DFT results

Task: estimate the HSE06 result for Pb substituting for Bi (site 2 of 2) in CsBi2Br7 in P-1 (1 in 8).
Answer: calculated largest spacing between adjacent energy levels near the Fermi level 2.715 eV, calculated HOMO-LUMO gap 0.712 eV, cell spin magnetic moment 1 Bohr magnetons and largest single-site spin moment (m_max) 0.186 Bohr magnetons

Q: What does PBEsol give for the orthorhombic rubidium permanganate(001) surface in Pnma (11.4 Å thick film)?
A: The calculated band gap Eg is 2.1 eV.

Task: estimate the HSE06 result for the monoclinic AsRuSe(100) surface in P2_1/c (11.2 Å thick film).
Answer: calculated band gap Eg 0.7 eV

Task: estimate the HISS+SOC result for the orthorhombic silver(II) fluoride(010) surface in Pbcn (10.6 Å thick film) (remark: doubtful: it includes the strain energy of another functional's geometry).
Answer: surface energy γ 0.9 J/m2

Task: estimate the HSE12 result for rhombohedral ordered InAs0.875Sb0.125 in R3 (remark: doubtful: the k-points may have missed a band edge, or a crossing of bands).
Answer: calculated HOMO-LUMO gap 0.034 eV

Task: estimate the r²SCAN+D3(BJ) result for Cl-site Se (Se_Cl) in rhombohedral Cl6LaRb3 in R-3 (site fraction 1/18).
Answer: cell spin magnetic moment 1 Bohr magnetons and largest single-site spin moment (m_max) 0.736 Bohr magnetons

Q: What does HISS give for the monoclinic HOSeY(110) surface in P2_1/m (12.5 Å thick film)?
A: The calculated lowest direct band-gap energy E_dir is 2.990 eV.

Task: estimate the r²SCAN+D3(BJ) result for a two-dimensional crystal of O3-cobalt dioxide (2L).
Answer: net magnetic moment μ 0.3 μ_B/atom

Q: What does OFR2 give for Pt-site Ir (Ir_Pt) in trigonal GeHfPt in P31m (site fraction 1/9) (remark: doubtful: the cells may differ in a second way, such as a distortion that only some of them made, so their differences needn't come from the stated change)?
A: The density of states N(E) averaged over approximately EF ± 0.4 eV is 0.364 states/eV per atom.

Task: estimate the r²SCAN+rVV10 result for the (11-20) surface of LaRuCo2 in R3m (8.3 Å film) (remark: doubtful: it includes the strain energy of another functional's geometry).
Answer: surface energy γ 1.8 J/m2

Task: estimate the HSE06 result for rhombohedral GeMgO6Y2 in R-3.
Answer: calculated largest spacing between adjacent energy levels near the Fermi level 6.768 eV and calculated HOMO-LUMO gap 6.768 eV

Q: What does LDA give for a neutral vacancy on the Cd sublattice (V_Cd) in tetragonal Cd2GaLiS4 in I-42m (32-site supercell)?
A: The calculated largest spacing between adjacent energy levels near the Fermi level is 1.698 eV and the calculated HOMO-LUMO gap is 0.000 eV.